Simulation summary

compound; symmetry; theory; remark; E_surf [J m-2]
Pd3Bi4 (20-1) surface; C2/m, no. 12; r²SCAN; -; 0.6
Ca2LaYGa2O8 (12-1) surface; P2_1/m, no. 11; r²SCAN; may be polar; 1.4